Calculated properties

r²SCAN run on zinc-blende Si0.5Ge0.5, copper at an interstitial site, an ordered alloy, net spin 0 μB at charge +1 and 1 μB at charge 0 (remark: this method missed its lab check) finished: transition level above valence band (+1/0) = 0.56 eV, transition level below conduction band (+1/0) = 0.21 eV
DD-RSH-CAM run on Al7BN8 (Cm), Ni on B's site, an ordered alloy (remark: less sure for a partly filled d or f shell; a charge may not be stable; this method missed its lab check) finished: transition level above valence band (+3/0) = 0.28 eV, transition level below conduction band (+3/0) = 5.61 eV, transition level above valence band (-1/-2) = 5.87 eV, transition level below conduction band (-1/-2) = 0.03 eV
HSE06 run on wurtzite zinc oxide, gold on the zinc site, net spin 1 μB at charge +2 and 0 μB at charge +1 finished: transition level above valence band (+2/+1) = 0.09 eV, transition level below conduction band (+2/+1) = 2.45 eV
HISS run on zinc-blende gallium phosphide (F-43m), interstitial gallium, net spin 1 μB at charge +2 and 0 μB at charge +1, in a metastable form at charge +1 (remark: this method missed its lab check) finished: transition level above valence band (+2/+1) = 0.83 eV, transition level below conduction band (+2/+1) = 1.71 eV
r²SCAN run on baddeleyite (zirconium dioxide), complex of gallium on the zirconium site and niobium on the zirconium site, in its lowest form at each charge (remark: its two charges lie on unlike sites or axes; not checked against measurements) finished: transition level above valence band (0/-1) = 3.50 eV, pressure coefficient of the transition level's height above the valence band (0/-1) = 17 meV/GPa, pressure coefficient of the transition level's depth below the conduction band (0/-1) = -17 meV/GPa
HISS run on zircon (ZrSiO4), nitrogen on the oxygen site, net spin 1 μB at charge +2 and 0 μB at charge +1, in a metastable form at charge +1 (remark: one charge is never the lowest (negative U); the same atoms are lower as another defect; this method missed its lab check) finished: transition level above valence band (+2/+1) = 2.13 eV, transition level below conduction band (+2/+1) = 5.29 eV
HSE06 run on 2H-aluminum nitride, iridium on the aluminum site, net spin 1 μB at charge +1 and 2 μB at charge 0 finished: transition level above valence band (+1/0) = 2.30 eV, transition level below conduction band (+1/0) = 3.30 eV
r²SCAN run on InGaZnO4 (P2/m), Al on Zn's site next to a vacancy of Zn, with its cations ordered, net spin 1 μB at charge 0 and 0 μB at charge -1 (remark: one charge is never the lowest (negative U); this method missed its lab check) finished: transition level above valence band (0/-1) = 0.12 eV, transition level below conduction band (0/-1) = 1.67 eV
r²SCAN run on an extra Ag atom in amorphous HfSiO4, mean over cells' lowest sites (remark: not checked against measurements; a learned potential made the glass) finished: transition level above valence band (+2/+1) = 0.09 eV, transition level above valence band (+1/-1) = 3.52 eV
DD-PBE0 on r²SCAN geometries run on an extra Ir atom in amorphous Si4O5N2, mean over cells' lowest sites (remark: not checked against measurements; a learned potential made the glass) finished: transition level above valence band (+3/+2) = 0.83 eV, transition level above valence band (+2/+1) = 1.75 eV, transition level above valence band (+1/0) = 2.92 eV, transition level above valence band (0/-1) = 4.59 eV
DD-r²SCAN run on zircon-type hafnium silicate, nickel on the hafnium site, net spin 2 μB at charge -2 and 1 μB at charge -3 finished: transition level above valence band (-2/-3) = 7.87 eV, transition level below conduction band (-2/-3) = 0.72 eV
HSE06 + a hydrogenic model with r²SCAN's band mass run on ordered Mg0.125Zn0.875Se (F-43m), lanthanum on the zinc site, an ordered alloy, on the 4b site with 4 Se neighbours at a mean 2.47 Å (remark: less sure for a partly filled d or f shell; the host's gap may be too narrow; this method missed its lab check) finished: transition level above valence band (+1/0) = 2.47 eV, transition level below conduction band (+1/0) = 0.02 eV
HSE06 run on Si replacing one Ge atom in isolated 1L puckered GeSe (remark: one charge is never the lowest in HSE06 (negative U); an unsure charge correction; a charge is only barely stable; such values missed their lab check) finished: transition level above valence band (-1/-2) = 1.60 eV, transition level below conduction band (-1/-2) = 0.31 eV, transition level relative to the vacuum level (-1/-2) = -3.52 eV
r²SCAN run on tetragonal rutile tin dioxide, cobalt on the tin site, net spin 2 μB at charge +1 and 1 μB at charge 0 (remark: the spin is unsure; one charge would lose its carrier to a band; this method missed its lab check) finished: transition level above valence band (+1/0) = -0.06 eV, transition level below conduction band (+1/0) = 1.84 eV
HSEsol run on bixbyite In2O3 (Ia-3), Zn on In's site next to interstitial H, in its lowest form at each charge (remark: not checked against measurements) finished: transition level above valence band (+1/0) = 0.32 eV, pressure coefficient of the transition level's height above the valence band (+1/0) = -11 meV/GPa, pressure coefficient of the transition level's depth below the conduction band (+1/0) = 46 meV/GPa
r²SCAN+rVV10 with HSE06 band edges run on hexagonal molybdenum ditelluride, copper on the molybdenum site (remark: less sure for a partly filled d or f shell; a charge may not be stable; this method missed its lab check) finished: transition level above valence band (0/-1) = 0.73 eV, transition level below conduction band (0/-1) = 0.46 eV, transition level above valence band (-1/-2) = 0.85 eV, transition level below conduction band (-1/-2) = 0.33 eV